* LaOsSi3 (I4mm), -2% biaxial strain in the (001) plane: WC theoretical E_g 0.00 eV
* wolframite-type ScTaO4 (P2/c, monoclinic): optB88-vdW theoretical E_g 4.15 eV
* rhombohedral In4GaAs3Sb2 (R3m, rhombohedral): HSE12s theoretical E_g 0.00 eV
* hexagonal Mg2SrBr6 (P-62m, hexagonal): HSE theoretical E_g 3.33 eV
* orthorhombic CaMg2Te3 (Immm, orthorhombic): DFT-LDA theoretical E_g 0.92 eV
* rhombohedral Cd3HgS2Se2 (R3m, rhombohedral): HSE theoretical E_g 1.12 eV
* ZnCd3Sb8 (P1): HSE theoretical E_g 1.12 eV
* Hg3CdS2Se2 (Cmm2): WC theoretical E_g 0.00 eV
* orthorhombic MgYGaO4 (Imma, orthorhombic): HISS theoretical E_g 5.35 eV
* rhombohedral Ag5Sn (R32, rhombohedral), same cell size and shape as Pd5Sn: HSE theoretical E_g 0.00 eV
* ZnAu2Al (P63/mmc): SOGGA theoretical E_g 0.00 eV
* hexagonal Zr2SnN (P63/mmc, hexagonal): HSE theoretical E_g 0.00 eV
* MgP2 (I4122): r²SCAN theoretical E_g 1.60 eV
* monoclinic Ca3Tl3SeS2Cl3 (Cm, monoclinic), +2% uniaxial deformation along [100]: DD-r2SCANH theoretical E_g 3.97 eV
* cubic Ba2HfZrO6 (Fm-3m, cubic), pressure: 10 GPa: HSE theoretical E_g 5.04 eV
* rhombohedral LiAsF6 (R-3, rhombohedral): HSE06@PBE theoretical E_g 7.54 eV